When Hf<sub>2</sub>TiN<sub>2</sub> (space group R-3m) (sheared by +3.38% between the [0001] and [1-100] axes) is calculated with PET-OMAD-S (machine-learned potential), the energy relative to the unstrained cell is 5.458 meV/atom and the shear stress is 3.530 GPa. We ran PET-OMAD-S (machine-learned potential) on ScAlN<sub>2</sub> (space group R3m) ((0001)-plane biaxial strain: +1%) and found that its energy relative to the unstrained cell is 2.453 meV/atom and its mean in-plane stress, positive in tension is 3.104 GPa. When rock salt lead telluride (under uniaxial strain of +2.25% in the [110] direction) is calculated with PET-OMat-S (machine-learned potential), the energy relative to the unstrained cell is 1.832 meV/atom and the uniaxial stress, positive in tension is 0.732 GPa. We ran PET-OMat-S (machine-learned potential) on C15 NbCr<sub>2</sub> (space group Fd-3m) (under uniaxial strain of -1.6% in the [001] direction) and found that its energy relative to the unstrained cell is 1.901 meV/atom and its uniaxial stress, positive in tension is -2.648 GPa.